DFT results

Compound, Space group, System, Theory, Remark, Result
polar orthorhombic hafnia, "Pca2_1, #29", substitutional Ni on the Hf site, r²SCAN with HSE06 band edges, -, emission linewidth at 300 K for electron capture by the -1 charge state 0.68 eV
lithium metagermanate (Li2GeO3), "Cmc2_1, #36", "substitutional C on the O site, site 4a at 0 0.37 0.86", r²SCAN with HSE06 band edges, further charges may be stable, emission linewidth at 300 K for hole capture by the -1 charge state 0.64 eV
vanadium(V) oxide (V2O5), "Cc, #9", interstitial H atom, r²SCAN with HSE06 band edges, further charges may be stable, emission linewidth at 300 K for hole capture by the 0 charge state 0.60 eV
MgCd2ZnSe4, "I-4, #82", Mg vacancy, r²SCAN+rVV10 with HSE06 band edges, further charges may be stable, emission linewidth at 300 K for electron capture by the -1 charge state 0.38 eV